DFT results

| Formula | Space group | Theory | Remark | Result |
|---|---|---|---|---|
| K2Cu2GeBr6 | C2/m | r²SCAN+rVV10 shifted to the HSE06 gap | - | refractive index at 589 nm (at 7° from c) 2.19; refractive index at 589 nm (along b) 2.23; refractive index at 589 nm (nearly perpendicular to the bc plane) 2.34 |
| Ca2 La2 Zn3 | R-3m | r²SCAN | - | absorption of a small sphere in water (400 to 700 nm) 27 μm²/μm³; absorption of a small sphere in water (700 to 1350 nm) 6.7 μm²/μm³ |
| Cu1 Ge2 Nd2 O8 | Cm | r²SCAN | 4f levels left out | energy above hull 0.0 meV/atom; density 6.20 g/cm³; net moment without 4f moments 0.00 μB per formula unit |
| Ba1 O12 Pd6 | C2/m | r²SCAN | - | mean Bader charge (Ba) 1.69 e; mean Bader charge (Pd) 1.44 e; mean Bader charge (O) -0.86 e |
| As2 Ba1 Ir1 | Cmcm | r²SCAN | - | nearest neighbours (Ir–As) 2.45 Å; nearest neighbours (Ba–As) 3.39 Å |
| Ba12Pt5In | C2/m | r²SCAN+rVV10 | - | nearest neighbours (Ba–Pt) 3.11 Å; nearest neighbours (Ba–In) 3.41 Å |
| Ba4 O12 Re2 Sc1 | R-3m | r²SCAN | - | site moments (Re) 0.20 μB |
| Co1 Mn4 Ru3 | P4/mmm | r²SCAN | - | interband ε2 (3 eV) 22; interband ε2 (5 eV) 9.2 |
| Dy1 O16 V4 Y3 | C222 | r²SCAN | - | formation energy -3.30 eV/atom |
| NiRu4Ir7 | P-1 | r²SCAN | - | sizes of spin moments (with spin-orbit coupling, Ni) 0.00 μB |
| Au3 Cu1 La4 | Pmm2 | r²SCAN | - | volume 27.2 Å³/atom |
| Mn4 Sn1 Te8 | R-3m | r²SCAN+rVV10 | - | mean Bader charge (Mn) 0.91 e; mean Bader charge (Sn) 0.76 e; mean Bader charge (Te) -0.55 e |